Calculated properties

compound & space group & case & theory & remark & F 1s XPS chemical shift vs. F on the O site (q = +1) [eV] \\
\hline
monoclinic ZrO2 & P21/c & Cl on O's site next to F on O's site, charge 0, on the O site with 3 Zr at 2.05 to 2.16 Å, atom: F with 3 Zr at 2.16 to 2.32 Å, 5 O at 2.51 to 2.74 Å and 1 Cl at 2.59 Å, part of the defect & HSE06 ΔSCF on r2SCAN geometries & such values missed their lab check, which had only other elements & -0.69 \\